Crystal  Case  Theory  Remark  Result
Cd-S bond breaking by HBr(aq) in CdS modeled as a Cd(OH)(H2O)2-SH cluster  1 M pre-complexed etchant, +3 explicit H2O, new metal-ligand bond forms first  PBE0-D3(BJ)/SMD//B3LYP-D4  this method missed its lab check; the change with temperature is unreliable; the metal has fewer neighbors than in many solids, so may react far more easily than its film; the metal may hold too few waters; ωB97M-V's barriers on metals are below measured ones  log10(k_Eyring/s⁻¹) per bond at 80 °C with 1 mol/L pre-associated etchant 3.6
the aqueous cleavage of the Si-H bond of Si(SiH3)3-H (a cluster model of silicon) by OH⁻  6 further explicit waters, etchant at 1 mol/L, associative path  ωB97M-V/C-PCM//B3LYP-D4  this method missed its lab check; the change with temperature is unreliable  log10 of the per-bond transition state theory rate in s⁻¹ at 80 °C in 1 M etchant -0.1
breaking of the Si-O bond in Si(OH)F2-OH with HF2⁻ as the aqueous etching species  explicit solvation by 3 further H2O, 1 mol dm⁻³ etchant, by an associative mechanism  LC-ωPBE-D3(BJ)/SMD//B3LYP-D4  this method missed its lab check; the change with temperature is unreliable  log10 of the per-bond transition state theory rate in s⁻¹ at 80 °C in 1 M etchant 7.0
aqueous cleavage of the Si-C bond of SiH-CH2 at a corner of the cage Si4(CH2)6, whose other corners bear H (a cluster model of SiC) by water  associative route in pure H₂O, 3 explicit waters in addition to the reactants  r2SCAN-D4/SMD//B3LYP-D4  this method missed its lab check; the change with temperature is unreliable  log10 of the pseudo-first-order Eyring rate constant per bond in s⁻¹ at 80 °C in pure water -19.2; log10 of the pseudo-first-order Eyring rate constant per bond in s⁻¹ at 160 °C in pure water -14.7
aqueous reaction in which HF breaks the Ge-Ge bond of the Ge model cluster Ge(GeH3)(OH)F-GeH3  explicit solvation by 3 further H2O, 1 mol dm⁻³ etchant, by an associative mechanism  ωB97M-V/C-PCM//B3LYP-D4  this method missed its lab check; the change with temperature is unreliable; ωB97M-V's barriers for Ge and SiGe are far above those from measured etch rates  log10 of the per-bond transition state theory rate in s⁻¹ at 80 °C in 1 M etchant -10.8
the aqueous cleavage of the Si-Si bond of SiF3-SiH2F (a cluster model of silicon) by HF2⁻  3 further explicit waters, etchant at 1 mol/L, associative path  PBE0-D3(BJ)/SMD//B3LYP-D4  this method missed its lab check; the change with temperature is unreliable  log10 of the per-bond transition state theory rate in s⁻¹ at 80 °C in 1 M etchant 3.2
Hf-O bond breaking by H3PO4(aq) in HfO2 modeled as a Hf(OH)3-OHf(OH)3 cluster  no further explicit waters, etchant at 1 mol/L, a path on which the metal first binds the new group  LC-ωPBE-D3(BJ)/SMD//B3LYP-D4  this method missed its lab check; the change with temperature is unreliable; the metal has fewer neighbors than in many solids, so may react far more easily than its film; the metal may hold too few waters; ωB97M-V's barriers on metals are below measured ones; forms with a further bridge, which can be much lower, were left out  log10 of the per-bond transition state theory rate in s⁻¹ at 80 °C in 1 M etchant 3.4; log10 of the per-bond transition state theory rate in s⁻¹ at 160 °C in 1 M etchant 5.0
aqueous oxidation of the Si-Sb bond of SiH2(OH)-SbH2 (a cluster model of antimony-doped silicon) by ClO⁻  concerted oxidation with 3 additional explicit waters, etchant concentration 1 mol L⁻¹  r2SCAN-D4/SMD//B3LYP-D4  this method missed its lab check; the change with temperature is unreliable; only the oxidant's O transfer was searched, and its Cl transfer may be much faster  log10 of the per-bond transition state theory rate in s⁻¹ at 80 °C in 1 M etchant 6.7